{"compound": "Rb2PtHgH6", "space_group": "P-3m1", "method": "r²SCAN + SOC", "r²SCAN bandgap including SOC [eV]": 2.37}
{"compound": "Cs3Te6Th2Tl", "space_group": "C2/m", "method": "r²SCAN + SOC", "r²SCAN bandgap including SOC [eV]": 1.03}
{"compound": "AsAu2BiK4", "space_group": "Amm2", "method": "r²SCAN + SOC", "r²SCAN bandgap including SOC [eV]": 1.10}
{"compound": "AlCaNpO6", "space_group": "P-31c", "method": "r²SCAN + SOC", "r²SCAN bandgap including SOC [eV]": 1.01}
{"compound": "B2MgO6Po", "space_group": "R-3", "method": "r²SCAN + SOC", "r²SCAN bandgap including SOC [eV]": 3.06}
{"compound": "Li2ZnSnO4", "space_group": "Pc", "method": "r²SCAN + SOC", "r²SCAN bandgap including SOC [eV]": 2.55}
{"compound": "dibarium trisilicate", "space_group": "P2_1/c", "method": "r²SCAN + SOC", "r²SCAN bandgap including SOC [eV]": 5.22}
{"compound": "AsCa6PSb2", "space_group": "P2_1/c", "method": "r²SCAN + SOC", "r²SCAN bandgap including SOC [eV]": 1.40}
{"compound": "HgS4Sc2", "space_group": "Fd-3m", "method": "r²SCAN + SOC", "r²SCAN bandgap including SOC [eV]": 0.52}
{"compound": "strontium hafnium oxide", "space_group": "R-3c", "experimental value": "SrHfO3 (cubic perovskite, Pm-3m): band gap 6.1 eV", "method": "r²SCAN + SOC", "r²SCAN bandgap including SOC [eV]": 4.62}
{"compound": "MgTeO4", "space_group": "Cmmm", "method": "r²SCAN + SOC", "r²SCAN bandgap including SOC [eV]": 1.66}
{"compound": "(H3O)Cl·H2O", "space_group": "P2_1/c", "method": "r²SCAN + SOC", "r²SCAN bandgap including SOC [eV]": 5.89}
{"compound": "LiO4PbTl", "space_group": "Imma", "method": "r²SCAN + SOC", "r²SCAN bandgap including SOC [eV]": 1.10}
{"compound": "HHgI", "space_group": "C2", "method": "r²SCAN + SOC", "r²SCAN bandgap including SOC [eV]": 2.02}
{"compound": "C6H8CuIN2", "space_group": "P2_1/c", "method": "r²SCAN + SOC", "r²SCAN bandgap including SOC [eV]": 0.85}
{"compound": "C6H14Cl3N2NaO8", "space_group": "P-1", "method": "r²SCAN + SOC", "r²SCAN bandgap including SOC [eV]": 3.64}